First-principles data

Crystal	Symmetry	Case	Functional	Remark	Result
rubidium sodium thallium silicide RbNaTl₂Si₂	P4mm	-	r2SCAN	doubtful	density of states within about 0.2 eV of the Fermi level 0.227 states/eV per atom
Pt2InSn	P4/mmm	on the lattice of Rh2InSn	BEEF-vdW	-	density of states within about 0.2 eV of the Fermi level 0.328 states/eV per atom; mean Fermi velocity 8.534 10⁵ m/s
Pd2AuZn6	P-62m	-	r2SCAN	-	density of states within about 0.2 eV of the Fermi level 0.281 states/eV per atom
Sr-Ir-Ga compound SrIr₃Ga₂	P6/mmm	-	optB86b-vdW	doubtful	density of states within about 0.2 eV of the Fermi level 0.524 states/eV per atom
lutetium gallium germanide LuGa₂Ge₂	I4/mmm	-	optB88-vdW	-	density of states within about 0.2 eV of the Fermi level 0.406 states/eV per atom
Ti-Co-Ga compound TiCo₂Ga	Fm3̄m	-	PBEsol	-	density of states within about 0.2 eV of the Fermi level 0.479 states/eV per atom; mean Fermi velocity 2.775 10⁵ m/s; spin polarisation near the Fermi level 64.67 %; largest spin moment on one atom 0.580 μB
tantalum hafnium molybdenum phosphide Ta₂HfMoP₄	P3m1	in the Ta₂NbMoP₄ lattice	r2SCAN	-	density of states within about 0.2 eV of the Fermi level 0.252 states/eV per atom
MoP2	C2/m	-	AM05	-	density of states within about 0.2 eV of the Fermi level 0.245 states/eV per atom